Within DFT-r2SCAN, CdO<sub>6</sub>Pb<sub>2</sub>Te (C2/c) is found to have a 11 component of the elastic stiffness tensor in Voigt notation of 155 GPa, a 12 component of the elastic stiffness tensor in Voigt notation of 74.0 GPa, a 13 component of the elastic stiffness tensor in Voigt notation of 104 GPa, a 22 component of the elastic stiffness tensor in Voigt notation of 155 GPa, a 23 component of the elastic stiffness tensor in Voigt notation of 85.9 GPa and a 33 component of the elastic stiffness tensor in Voigt notation of 189 GPa.

AlCaFO<sub>4</sub>Sr<sub>2</sub> (Fmmm) was studied in DFT-r2SCAN, where its 44 component of the elastic stiffness tensor in Voigt notation equals 81.5 GPa, its 55 component of the elastic stiffness tensor in Voigt notation equals 67.1 GPa and its 66 component of the elastic stiffness tensor in Voigt notation equals 57.5 GPa.

Ti<sub>5</sub>WZn<sub>4</sub> (P4/mmm) was studied in DFT-r2SCAN, where its 11 component of the elastic stiffness tensor in Voigt notation equals 171 GPa, its 12 component of the elastic stiffness tensor in Voigt notation equals 114 GPa, its 13 component of the elastic stiffness tensor in Voigt notation equals 103 GPa, its 33 component of the elastic stiffness tensor in Voigt notation equals 165 GPa, its 44 component of the elastic stiffness tensor in Voigt notation equals 90.0 GPa and its 66 component of the elastic stiffness tensor in Voigt notation equals 100 GPa.

Within DFT-r2SCAN, Ti<sub>2</sub>V<sub>3</sub>W<sub>2</sub> (R-3m) is found to have a 11 component of the elastic stiffness tensor in Voigt notation of 283 GPa, a 12 component of the elastic stiffness tensor in Voigt notation of 136 GPa, a 13 component of the elastic stiffness tensor in Voigt notation of 122 GPa, a 33 component of the elastic stiffness tensor in Voigt notation of 259 GPa, a 44 component of the elastic stiffness tensor in Voigt notation of 69.5 GPa and a 14 component of the elastic stiffness tensor in Voigt notation of 1.4 GPa.